Computed values

crystal  space group  functional  electrons per atom (filled shells, Zr 4d)  band centre from the Fermi level (filled shells, Zr 4d) [eV]  electrons per atom (filled shells, Pd 4d)  band centre from the Fermi level (filled shells, Pd 4d) [eV]  electrons per atom (filled shells, Pt 5d)  band centre from the Fermi level (filled shells, Pt 5d) [eV]
ZrPd6Pt5  Immm  r²SCAN  2.8  -3.35  9.3  -2.83  9.0  -3.03